Simulation summary

formula	case	theory	remark	result
adsorbate-free CoSi2(111) cut to expose an intact Si-Co-Si sandwich layer	N atom (in C8H21N2Si; bonded to H, C and Si, and to Si of the surface) of reacted SiH2(NHtBu)2 (split into C8H21N2Si (on Co and Si) and H (on Co and Si)), adsorbate coverage of 0.91 per nm²	RPBE ΔSCF on r2SCAN+rVV10 geometries	its lab check passed, but had no case like this; other products may be lower	core-level N 1s binding energy (from the Fermi level, calibrated to one measured line) 398.86 eV
AlN(10-10), with one NH2 on each top Al and one H on each top N	surface N atom (bonded to 3 Al, and to Al of the adsorbate; 1.7 Å below the adsorbate-free surface's top heavy atom) beside the adsorbed product of the step N-AlMeCl* + NH3 → N-AlCl(NH2)* + CH4 (earlier: AlMe2Cl monomer binds at N-H and loses Me as CH4), coverage 1.08 per nm²	PBEsol ΔSCF on r2SCAN+rVV10 geometries	its lab check passed, but had no case like this; the product may have lower forms	core-level N 1s binding energy (from the vacuum level of the adsorbate-free surface, calibrated to one measured line) 401.17 eV; core-level N 1s binding-energy shift (relative to the substrate's own line) 0.23 eV
hydroxylated α-Al2O3(0001) slab carrying 15.3 bridging OH groups per square nanometer of surface	N atom (in C10H24MoN3; bonded to 2 C and Mo; accepting an H bond from O) of the adsorbed product of the step O-H* + Mo(NtBu)2(NMe2)2 → O-Mo(NtBu)2(NMe2)* + HNMe2, adsorbate coverage of 0.73 per nm²	r2SCAN ΔSCF on r2SCAN+rVV10 geometries	its lab check passed, but had no case like this; the product may have lower forms	core-level N 1s binding energy (from the vacuum level of the adsorbate-free surface, calibrated to one measured line) 402.80 eV
amorphous Si3N4 bearing 4.3 NH2 groups and 4.3 NH groups per square nanometer	surface N atom (bonded to H and 2 Si, and to B of the adsorbate; donating an H bond to N; 1.0 Å below the adsorbate-free surface's top heavy atom) beside intact adsorbed BCl3, adsorbate coverage of 0.86 per nm²	r2SCAN ΔSCF on r2SCAN+rVV10 geometries	its lab check passed, but had no case like this; one small patch, and a learned potential made the glass; the surface is metastable, as it has a lower form	core-level N 1s binding energy (from the vacuum level of the adsorbate-free surface, calibrated to one measured line) 402.70 eV; core-level N 1s binding-energy shift (relative to the substrate's own line) 1.68 eV; initial-state part of the N 1s shift (relative to the substrate's own line) 1.48 eV; final-state (screening) part of the N 1s shift (relative to the substrate's own line) 0.20 eV